Simulation summary

| compound | system | functional | remark | result |
|---|---|---|---|---|
| complexation reaction [WO4]²⁻ + C6H6O2 = [WO3(C6H4O2)(H2O)]²⁻ in water | ligand, in any protonation state: catecholate | ωB97M-V/C-PCM//B3LYP-D4 with no outer waters | not checked against measurements, and ωB97M-V/SMD's mean absolute error on binding constants is 8.1 log units | log K_eq at 25 °C 3.5 |
| conversion of [Ge(OH)4] to [Ge(C2H2O3)(OH)2(H2O)] in water with uptake of C2H4O3 and release of H2O | ligand, in any protonation state: glycolate | r²SCAN-D4/SMD//B3LYP-D4 with no outer waters | not checked against measurements, and ωB97M-V/SMD's mean absolute error on binding constants is 8.1 log units | log K_eq at 25 °C -0.5 |
| aqueous equilibrium [ZrF2(OH)2(H2O)2] + HF + H2O ⇌ [ZrF3(OH)(H2O)4] | - | LC-ωPBE-D3(BJ)/SMD//B3LYP-D4 with no outer waters | not checked against measurements, and ωB97M-V/SMD's mean absolute error on binding constants is 8.1 log units | log K_eq at 25 °C 3.0 |
| reaction [SiO2F(OH)]²⁻ + HF ⇌ [SiO2F2]²⁻ + H2O in aqueous solution | - | r²SCAN-D4/SMD//B3LYP-D4 with no outer waters | not checked against measurements, and ωB97M-V/SMD's mean absolute error on binding constants is 8.1 log units | log K_eq at 25 °C 9.6 |
| [Sn(OH)4(H2O)2](aq) + C3H4O4 ⇌ [Sn(C3H2O4)(OH)2(H2O)2](aq) + 2 H2O | ligand, in any protonation state: malonate | ωB97M-V/SMD//B3LYP-D4 with 12 explicit outer waters | not checked against measurements, and ωB97M-V/SMD's mean absolute error on binding constants is 1.8 log units | log K_eq at 25 °C 6.3; standard reaction free energy ΔG° at 25 °C -35.8 kJ mol⁻¹ |
| reaction [SnF3(OH)3]²⁻ + HF ⇌ [SnF4(OH)2]²⁻ + H2O in aqueous solution | - | ωB97M-V/C-PCM//B3LYP-D4 with no outer waters | not checked against measurements, and ωB97M-V/SMD's mean absolute error on binding constants is 8.1 log units | log K_eq at 25 °C 10.0 |
| aqueous complexation of [BF(OH)2] by HF to produce [BF2(OH)(H2O)] | - | PBE0-D3(BJ)/SMD//B3LYP-D4 with no outer waters | not checked against measurements, and ωB97M-V/SMD's mean absolute error on binding constants is 8.1 log units | log K_eq at 25 °C 1.9 |
| conversion of [Hf(OH)4(H2O)2] to [Hf(C2O4)(OH)2(H2O)3] in water with uptake of C2H2O4 and release of H2O | ligand, in any protonation state: oxalate | ωB97M-V/SMD//B3LYP-D4 with no outer waters | not checked against measurements, and ωB97M-V/SMD's mean absolute error on binding constants is 8.1 log units | log K_eq at 25 °C 15.4; standard reaction free energy ΔG° at 25 °C -87.7 kJ mol⁻¹ |
| the aqueous equilibrium [VO2(H2O)4]⁺ + C6H6O2 ⇌ [VO(C6H5O2)(OH)(H2O)2]⁺ + 2 H2O | ligand, in any protonation state: catecholate | PBE0-D3(BJ)/SMD//B3LYP-D4 with 12 explicit outer waters | not checked against measurements, and ωB97M-V/SMD's mean absolute error on binding constants is 1.8 log units | log K_eq at 25 °C 4.2 |
| the aqueous equilibrium [TeO(OH)5]⁻ + C6H8O7 ⇌ [Te(C6H5O7)(OH)4]⁻ + 2 H2O | ligand, in any protonation state: citrate | ωB97M-V/SMD//B3LYP-D4 with no outer waters | not checked against measurements, and ωB97M-V/SMD's mean absolute error on binding constants is 8.1 log units | log K_eq at 25 °C 5.9; standard reaction free energy ΔG° at 25 °C -33.7 kJ mol⁻¹ |
| aqueous equilibrium [CrO3Cl]⁻ + Cl⁻ + H⁺ ⇌ [CrO2Cl2(OH)]⁻ | - | LC-ωPBE-D3(BJ)/SMD//B3LYP-D4 with no outer waters and a literature proton hydration energy | not checked against measurements, and ωB97M-V/SMD's mean absolute error on binding constants is 8.1 log units | log K_eq at 25 °C -7.9 |
| [Sn(OH)4(H2O)2](aq) + C2H8O7P2 ⇌ [Sn(C2H6O7P2)(OH)2(H2O)2](aq) + 2 H2O | ligand, in any protonation state: 1-hydroxyethane-1,1-diphosphonate | LC-ωPBE-D3(BJ)/SMD//B3LYP-D4 with no outer waters | not checked against measurements, and ωB97M-V/SMD's mean absolute error on binding constants is 8.1 log units | log K_eq at 25 °C 16.8 |
| formation of [MoCl3(OH)(H2O)2] and H2O from [MoOCl2(H2O)3], Cl⁻ and H⁺ in aqueous solution | - | ωB97M-V/SMD//B3LYP-D4 with no outer waters and a literature proton hydration energy | not checked against measurements, and ωB97M-V/SMD's mean absolute error on binding constants is 8.1 log units | log K_eq at 25 °C 2.0; standard reaction free energy ΔG° at 25 °C -11.4 kJ mol⁻¹ |
| formation of [HfCl4(H2O)2] and H2O from [HfCl3(OH)(H2O)2], Cl⁻ and H⁺ in aqueous solution | - | DLPNO-CCSD(T)/CBS//B3LYP-D4 plus ωB97M-V/SMD solvation with no outer waters and a literature proton hydration energy | not checked against measurements, and ωB97M-V/SMD's mean absolute error on binding constants is 8.1 log units | log K_eq at 25 °C 5.3 |
| conversion of [Si(H3SiO4)(OH)3] to [Si(H3SiO4)2(OH)2] in water with uptake of H4SiO4 and release of H2O | ligand, in any protonation state: silicate | ωB97M-V/SMD//B3LYP-D4 with 12 explicit outer waters | not checked against measurements, and ωB97M-V/SMD's mean absolute error on binding constants is 1.8 log units; a structure keeps a stray imaginary mode | log K_eq at 25 °C 1.0; standard reaction free energy ΔG° at 25 °C -5.6 kJ mol⁻¹ |
| conversion of [TiF3(OH)(H2O)2] to [TiF4(H2O)2] in water with uptake of HF and release of H2O | - | LC-ωPBE-D3(BJ)/SMD//B3LYP-D4 with no outer waters | not checked against measurements, and ωB97M-V/SMD's mean absolute error on binding constants is 8.1 log units | log K_eq at 25 °C 7.7 |
| [Ti(OH)4(H2O)2](aq) + C6H6O3 ⇌ [Ti(C6H5O3)(OH)3(H2O)](aq) + 2 H2O | ligand, in any protonation state: maltolate | ωB97M-V/SMD//B3LYP-D4 with no outer waters | not checked against measurements, and ωB97M-V/SMD's mean absolute error on binding constants is 8.1 log units | log K_eq at 25 °C 9.8; standard reaction free energy ΔG° at 25 °C -56.1 kJ mol⁻¹ |
| reaction [Si(C2H4NO2)(OH)5]²⁻ + C2H5NO2 ⇌ [Si(C2H4NO2)2(OH)4]²⁻ + H2O in aqueous solution | ligand, in any protonation state: glycinate | ωB97M-V/C-PCM//B3LYP-D4 with no outer waters | not checked against measurements, and ωB97M-V/SMD's mean absolute error on binding constants is 8.1 log units | log K_eq at 25 °C 5.2 |
| aqueous equilibrium [Hf(OH)2(H2O)6]²⁺ + NO3⁻ + H⁺ ⇌ [Hf(NO3)(OH)(H2O)5]²⁺ + 2 H2O | ligand, in any protonation state: nitrate | LC-ωPBE-D3(BJ)/SMD//B3LYP-D4 with no outer waters and a literature proton hydration energy | not checked against measurements, and ωB97M-V/SMD's mean absolute error on binding constants is 8.1 log units | log K_eq at 25 °C 4.1 |
| the aqueous equilibrium [Ru(OH)4(H2O)2] + NH3 ⇌ [Ru(NH3)(OH)4(H2O)] + H2O | - | ωB97M-V/C-PCM//B3LYP-D4 with no outer waters | not checked against measurements, and ωB97M-V/SMD's mean absolute error on binding constants is 8.1 log units | log K_eq at 25 °C 7.4 |
| reaction [CrO2(O2)(OH)]⁻ + H2O2 ⇌ [CrO(O2)2(OH)]⁻ + H2O in aqueous solution | ligand, in any protonation state: peroxide | LC-ωPBE-D3(BJ)/SMD//B3LYP-D4 with no outer waters | not checked against measurements, and ωB97M-V/SMD's mean absolute error on binding constants is 8.1 log units | log K_eq at 25 °C 3.0 |
| the aqueous equilibrium [Ti(H3SiO4)(OH)(H2O)4]²⁺ + H4SiO4 ⇌ [Ti(H3SiO4)2(H2O)4]²⁺ + H2O | ligand, in any protonation state: silicate | ωB97M-V/SMD//B3LYP-D4 with no outer waters | not checked against measurements, and ωB97M-V/SMD's mean absolute error on binding constants is 8.1 log units | log K_eq at 25 °C -0.4; standard reaction free energy ΔG° at 25 °C 2.2 kJ mol⁻¹ |
| [Ge(C2H4NO2)(OH)3(H2O)](aq) + C2H5NO2 ⇌ [Ge(C2H4NO2)2(OH)2](aq) + 2 H2O | ligand, in any protonation state: glycinate | PBE0-D3(BJ)/SMD//B3LYP-D4 with 12 explicit outer waters | not checked against measurements, and ωB97M-V/SMD's mean absolute error on binding constants is 1.8 log units | log K_eq at 25 °C 3.7 |
| aqueous complexation of [Sb(OH)3] by H4SiO4 to produce [Sb(H3SiO4)(OH)2(H2O)] | ligand, in any protonation state: silicate | PBE0-D3(BJ)/SMD//B3LYP-D4 with 12 explicit outer waters | not checked against measurements, and ωB97M-V/SMD's mean absolute error on binding constants is 1.8 log units | log K_eq at 25 °C -2.1 |
| reaction [SnF5(OH)]²⁻ + HF ⇌ [SnF6]²⁻ + H2O in aqueous solution | - | DLPNO-CCSD(T)/CBS//B3LYP-D4 plus ωB97M-V/SMD solvation with no outer waters | not checked against measurements, and ωB97M-V/SMD's mean absolute error on binding constants is 8.1 log units | log K_eq at 25 °C 7.6 |
| complexation reaction [TiOF4]²⁻ + HF = [TiF5(OH)]²⁻ in water | - | r²SCAN-D4/SMD//B3LYP-D4 with 12 explicit outer waters | not checked against measurements, and ωB97M-V/SMD's mean absolute error on binding constants is 1.8 log units | log K_eq at 25 °C 5.8 |
| the aqueous equilibrium [MoO4]²⁻ + C4H6O6 ⇌ [MoO2(C4H3O6)(OH)(H2O)]²⁻ | ligand, in any protonation state: L-tartrate | PBE0-D3(BJ)/SMD//B3LYP-D4 with no outer waters | not checked against measurements, and ωB97M-V/SMD's mean absolute error on binding constants is 8.1 log units | log K_eq at 25 °C 9.2 |
| the aqueous equilibrium [Ge(OH)6]²⁻ + C6H8O7 ⇌ [Ge(C6H4O7)(OH)2(H2O)]²⁻ + 3 H2O | ligand, in any protonation state: citrate | LC-ωPBE-D3(BJ)/SMD//B3LYP-D4 with no outer waters | not checked against measurements, and ωB97M-V/SMD's mean absolute error on binding constants is 8.1 log units | log K_eq at 25 °C 28.7 |
| aqueous equilibrium [WO4]²⁻ + C2H4O2 + H2O ⇌ [WO2(C2H3O2)(OH)3]²⁻ | ligand, in any protonation state: acetate | DLPNO-CCSD(T)/CBS//B3LYP-D4 plus ωB97M-V/SMD solvation with no outer waters | not checked against measurements, and ωB97M-V/SMD's mean absolute error on binding constants is 8.1 log units | log K_eq at 25 °C -4.5 |
| the aqueous equilibrium [Sn(OH)6]²⁻ + Cl⁻ + H⁺ ⇌ [SnCl(OH)5]²⁻ + H2O | - | r²SCAN-D4/SMD//B3LYP-D4 with 12 explicit outer waters | not checked against measurements, and ωB97M-V/SMD's mean absolute error on binding constants is 1.8 log units | log K_eq at 25 °C 4.6 |
| aqueous equilibrium [AsO2(OH)2]⁻ + C2H2O4 ⇌ [As(C2O4)(OH)4]⁻ | ligand, in any protonation state: oxalate | PBE0-D3(BJ)/SMD//B3LYP-D4 with 12 explicit outer waters | not checked against measurements, and ωB97M-V/SMD's mean absolute error on binding constants is 1.8 log units | log K_eq at 25 °C -2.2 |
| conversion of [TiF(OH)3(H2O)2] to [TiF2(OH)2(H2O)2] in water with uptake of HF and release of H2O | - | DLPNO-CCSD(T)/CBS//B3LYP-D4 plus ωB97M-V/SMD solvation with no outer waters | not checked against measurements, and ωB97M-V/SMD's mean absolute error on binding constants is 8.1 log units | log K_eq at 25 °C 9.9 |